DFT results

When $\mathrm{N_{O}}$–$\mathrm{v_{O}}$ in ferroelectric orthorhombic hafnium oxide (C1-symmetric defect at the 3-fold O site, q = +3) is calculated with PBEsol at r2SCAN's lattice, the N-O bond distance at the defect site is 1.503 Å. We ran HSE06 at r2SCAN's lattice on $\mathrm{N_{O}}$–$\mathrm{Y_{Zr}}$ in ordered Hf$_{0.5}$Zr$_{0.5}$O$_2$ (Pc) (C1-symmetry defect of charge 0 at a 3-fold coordinated oxygen site, polar orthorhombic structure with alternating (001) layers of hafnium and zirconium) and found that its N-O bond distance at the defect site is 1.508 Å. We ran PBEsol at r2SCAN's lattice on $\mathrm{Ga_{In}}$–$\mathrm{N_{O}}$ in cubic indium oxide (charge state +2, C1 symmetry) and found that its N-O bond distance at the defect site is 1.351 Å. When $\mathrm{Mg_{Zr}}$–$\mathrm{N_{O}}$ in monoclinic zirconia (C1-symmetric defect at the 3-fold O site, q = 0) is calculated with r2SCAN meta-GGA, the N-O bond distance at the defect site is 1.376 Å and the total spin moment m$_{spin}$ is 1 μ_B.